First-principles data

RuCo3Al4 (space group Im-3m, #229) by r2SCAN => density of states within about 0.4 eV of the Fermi energy 0.268 states/eV per atom, Hill-averaged shear modulus GH 141.9 GPa, polycrystalline Young's modulus (Hill) 345.5 GPa, enthalpy of mixing ΔH_mix from the Pm-3m end members AlRu and AlCo -17.92 meV/atom, Poisson's ratio νH in the Hill approximation 0.217, vL (polycrystal) 7.622 km/s
InAu3 (space group Pmmn, #59), neutral missing In atom (V(In)), supercell size: 32 atoms by LDA => density of states within about 0.4 eV of the Fermi energy 0.315 states/eV per atom
ZrSSe (space group P-6m2), neutral Zr vacancy (next to 6 S), 24-atom cell by LDA => density of states within about 0.4 eV of the Fermi energy 0.379 states/eV per atom
HfZrN2 (space group P4/mmm), neutral Hf vacancy, under -0.8% of biaxial strain in the (001) plane, 32-atom cell by PBEsol => density of states within about 0.4 eV of the Fermi energy 0.292 states/eV per atom